Simulation summary

## Ta2N (P-31m), La on Ta's site
r2SCAN results
remark: not checked against measurements
defect formation energy of dissolved La, chemical potentials fixed by bulk La and bulk Ta: 3.17 eV

## F migration along the coincidence-lattice interface of Cu(111) with Si-terminated 3C-SiC(111), 13:9 heterointerface supercell, azimuthal angle 13.9°, misfit strain of -1.4% and -1.4% accommodated in SiC
RPBE results
remark: the same calculation in r2SCAN missed its lab check; an idealized interface
Arrhenius activation energy for diffusion along [-101], including any point-defect formation term: 2.41 eV
Arrhenius activation energy for diffusion along [1-21], including any point-defect formation term: 2.41 eV
activation energy in the easiest direction minus the bulk value: 1.37 eV
minimum Q_gb plus segregation energy, relative to lattice diffusion: -0.88 eV

## monoclinic (P21/c) ZrO2 with Pr on 12.5% of the cation sites and compensating vacancies on 3.12% of the O sites, stress-free, one quasi-random Zr28Pr4O62 cell
r2SCAN results
mean static k value at fixed strain: 20.9
lowest eigenvalue of the clamped static dielectric tensor: 17.8
intermediate principal clamped static permittivity ε^S: 21.5
highest principal static relative permittivity at constant strain: 23.2

## isolated Mn adatom at the A step of stepped Mg(0001) (square microfacet)
transition-state theory on RPBE with r2SCAN+rVV10's prefactor results
remark: the same calculation in r2SCAN+rVV10 missed its lab check on barriers; the adatom is metastable, as it's lower once it enters or rearranges the surface
edge-diffusion jump rate per path along the base of the step at 25 °C: 9.5e+06 s⁻¹
edge-diffusion jump rate per path along the base of the step at 100 °C: 1.2e+08 s⁻¹
edge-diffusion jump rate per path along the base of the step at 250 °C: 2.2e+09 s⁻¹
edge-diffusion jump rate per path along the base of the step at 400 °C: 1.1e+10 s⁻¹

## nickel monosilicide (Pnma, orthorhombic), F randomly substituted for Si, c = 6.2/100 per lattice site, or 12% relative to Si sites only, static ions, directional average
r2SCAN + Kubo-Greenwood on PBEsol geometries results
remark: many defects may have changed form on relaxing; a cell changed shape, which a film might not allow
residual electrical resistivity: 153 uOhm cm
specific residual resistivity of the defects ρ_0/c: 24 μΩ cm per % of sites

## the gas-phase dissociation SnF(hmds) → Sn(hmds) + F, hmds: bis(trimethylsilyl)amido
PBE0-D3(BJ)//ωB97X-D3(BJ) results
remark: not checked against measurements
BDE at 0 K: 5.11 eV

## (101) surface of α-cristobalite SiO2 with 4.9 Q³ silanols/nm², band of the scissor of NH2 bonded to N and Ru (one mode per cell) at the reacting site after the step O-Ru(EtCp)* + N2H4 → O-Ru(NHNH2)* + EtCpH (earlier: Ru(EtCp)(dmpd) binds at O-H and loses dmpd as Hdmpd; dmpd = 2,4-dimethylpentadienyl), slab model with a cell area of 1.6 nm²
rev-vdW-DF2 results
remark: not checked against measurements; the product may have lower forms
IR intensity per cell with the field normal to the surface: 2.3 km/mol

## gaseous LaCl3(PMe3), name: trichloro(trimethylphosphine)lanthanum
G0W0@ωB97X-D3(BJ)//ωB97X-D3(BJ) results
remark: not checked against measurements
E_B of occupied level 1 (numbered from the HOMO, degenerate levels grouped): 9.9 eV
E_B of occupied level 2 (numbered from the HOMO, degenerate levels grouped): 10.8 eV
E_B of occupied level 3 (numbered from the HOMO, degenerate levels grouped): 11.0 eV
E_B of occupied level 4 (numbered from the HOMO, degenerate levels grouped): 11.5 eV
E_B of occupied level 5 (numbered from the HOMO, degenerate levels grouped): 12.7 eV
E_B of occupied level 6 (numbered from the HOMO, degenerate levels grouped): 14.4 eV

## the gas-phase protolysis MoO(NH2)2Cl2 + NH3 → MoO(NH2)3Cl + HCl
ωB97X-D3(BJ) results
length of the first reactant's molybdenum–chlorine bond undergoing reaction: 2.44 Å
BO_Mayer(Mo–Cl) of the reacting bond in reactant 1: 0.91
Mo Hirshfeld charge (first reactant): 0.86 e
length of the reacting H–N bond in the second reactant: 1.01 Å
Mayer bond order in reactant 2 of the H–N bond involved in the reaction: 1.00

## amorphous Ga-Zn oxide (Ga:Zn = 5:1), Ga atom (bonded to 4 O and 1 H; to 4 O without the defect; 1.78 Å from the defect) at an O vacancy holding two H (charge 0; as two H on metals; the missing O was bonded to 3 Ga; nearest metals Ga at 1.7 Å, Ga at 1.9 Å, Ga at 2.0 Å, Ga at 3.2 Å and Zn at 3.2 Å)
HSE06 on r2SCAN geometries results
remark: such values missed their lab check; a learned potential made the glass; includes a lasting rearrangement of the glass
⁷¹Ga C_Q: 19.1 MHz

## V_S–Te_S vacancy–substitution complex, coplanar, in isolated monolayer 2H-MoS2
rev-vdW-DF2 results
remark: not checked against measurements
charge-neutral formation energy, solid Te and α-S references: 3.91 eV

## the reactant complex of the gas-phase protolysis Zr(NH2)F3 + NH3 → Zr(NH2)2F2 + HF, singlet
ωB97M-V//ωB97X-D3(BJ) results
remark: not checked against measurements
relative enthalpy ΔH at 298 K (isolated reactants taken as zero): -84.7 kJ mol⁻¹

## alpha-NbO2 (I41/a), C on O's site, on the 16f site with 3 Nb neighbours at a mean 2.04 Å, with the pure elements as reservoirs
HSE06 results
remark: a lower state may be missing; not checked against measurements
formation energy for E_F in the middle of the band gap: 5.70 eV
preferred defect charge q with the electron chemical potential at mid-gap: 0.00 e
charge-state 0 formation energy (E_F at the VB maximum): 5.70 eV
charge-state -1 formation energy (E_F at the VB maximum): 6.70 eV
charge-state -2 formation energy (E_F at the VB maximum): 7.75 eV

## F on O's site in amorphous Ga-Zn oxide (Ga:Zn = 1:2), mean over sites, Fermi level at the conduction band minimum, against ½F2 and ½O2
DD-PBE0 results
remark: a learned potential made the glass; not checked against measurements; some of its traps are shallow in r2SCAN, and may ionise in a larger cell
ΔE_f (charge -1): -0.22 eV

## aqueous cleavage of the Si-Si bond of SiF-Si at a corner of a ten-atom cage cut from silicon and capped with H, as on a (111) face (a cluster model of silicon) by acid hydrolysis with H3O⁺, associative pathway, second alternative to the lowest one located, 3 additional explicit waters, etchant concentration 1 mol/L
ωB97M-V/C-PCM//B3LYP-D4 results
remark: this method missed its lab check; a structure keeps a stray imaginary mode; probably too high, as the hydronium must stay beside the bond
effective activation Gibbs energy at 25 °C (maximum rise above the lowest preceding minimum, reactants included): 184.6 kJ mol⁻¹

## AlN(0001) with 0.75 F per top-layer Al atom, surface F atom (bonded to Al, and to Ga of the adsorbate; 0.1 Å below the adsorbate-free surface's top heavy atom; one of 2 alike) beside reacted GaMe3 (split into C2H6Ga (on Al and F) and CH3 (on Al)), surface coverage 1.00 nm⁻²
r2SCAN on r2SCAN+rVV10 geometries results
remark: the slab has an unscreened polarization field; other products may be lower
net Bader charge of the fluorine atom in the ground state: -0.84 e
F Bader charge (core-hole state, incl. hole charge): -0.05 e
CLS_max − CLS_min for F 1s over like atoms (initial state): 0.06 eV

## hafnium disilicide (Cmcm, orthorhombic), unsupported (110) film with a thickness of 0.83 nm, made, 14 atomic layers, symmetric Si termination, as-cut d_12 = 0.38 Å to the subsurface Si layer, T = 300 K, I ∥ [001]
RPBE on rescaled r2SCAN geometries results
remark: not checked against measurements
ballistic Landauer conductance per width: 4.67 G₀/nm
ballistic Landauer conductance per cross-sectional area G/A: 0.433 ×10¹⁵ S/m²
(G_bal/A)/(G_bal/A)_bulk: 1.01
relative conductivity σ/σ_bulk (constant-τ approximation, same τ for both): 0.655

## F-substituted hexagonal La2O3(0001), initially bare, with 5.8 O per nm² each swapped for 2 F, reaction O(surface) + F2(g) → 2 F(surface) + 1/2 O2(g), in-plane supercell area: 1.20 nm2
HSE06//r2SCAN+rVV10 results
remark: not checked against measurements; a rebuilt layer, which a real surface needn't reach; the slab may be too thin
average reaction energy from zero to this coverage: -6.50 eV

## zinc-blende ZnS (F-43m), P on S's site, net spin 1 μB at charge +2 and 0 μB at charge +1
r2SCAN results
remark: one charge is never the lowest (negative U); the spin is unsure; one charge would lose its carrier to a band; from an extrapolated curve; such values missed their lab check
Franck–Condon relaxation energy in charge state +2 after a vertical transition from charge state +1: 0.39 eV
dimensionless Huang–Rhys coupling constant S for the defect relaxing in charge state +2 from its charge +1 geometry: 29

## fluorinated MgO(111), with 13.1 bridging F per nm², after adsorbing 4.4 HF per nm², removal of one surface atom as H2O(g), 0.92 nm² cell
RPBE//r2SCAN+rVV10 results
remark: not checked against measurements; a rebuilt layer, which a real surface needn't reach; an upper bound
E_rem, lowest value among the sites found, any ligands sourced from the surface: 2.11 eV

## perovskite (CaTiO3)_8 cell with Zn occupying 1 and Nb occupying 2 of the Ti positions, lowest in energy of the arrangements tried, cell shape and volume relaxed, space group P1
r2SCAN+rVV10 results
remark: not checked against measurements
mean niobium–ligand distance: 1.975 Å
shortest nearest-neighbour bond length at Nb sites: 1.922 Å
effective number of neighbours coordinating niobium: 5.9
max. Nb displacement from ideal site: 0.03 Å
max. O displacement from ideal site: 0.56 Å

## bond scission in SiH2Cl2* yielding SiHCl2* + H* on Si-terminated Mo3Si(110) after adsorption of an additional 8.9 Si atoms nm⁻², periodic surface cell of 1.35 square nanometres
r2SCAN+rVV10//rev-vdW-DF2 results
remark: not checked against measurements
energy of reaction with all species adsorbed separately: -1.12 eV

## H-transfer step from adsorbed HN(CH3)2 to the Pt(111) surface, HN(CH3)2* → N(CH3)2* + H*
harmonic transition-state theory on r2SCAN+rVV10//rev-vdW-DF2 results
remark: the same calculation in rev-vdW-DF2 missed its lab check on barriers
decadic logarithm of the forward rate coefficient in s⁻¹ at 200 °C: 2.0
decadic logarithm of the forward rate coefficient in s⁻¹ at 300 °C: 4.0
decadic logarithm of the forward rate coefficient in s⁻¹ at 400 °C: 5.4
common logarithm of the rate constant of the back reaction in s⁻¹ per site, at 300 °C and unit coverages: 7.4
common logarithm of the reaction probability per molecule striking the surface from the gas at 300 °C: 0.0

## fluorinated (001)-oriented m-HfO2 slab with 7.6 bridge-bonded F atoms per nm², C atom (bonded to 3 H and C; one of 2 alike) of intact adsorbed iPrOH, surface coverage 0.95 nm⁻²
HSE06 ΔSCF on r2SCAN+rVV10 geometries results
remark: its lab check passed, but had no case like this; one of several forms of this termination; the surface is metastable, as it has a lower form
C 1s binding energy (referenced to the vacuum level of the adsorbate-free surface, calibrated to one measured line): 290.59 eV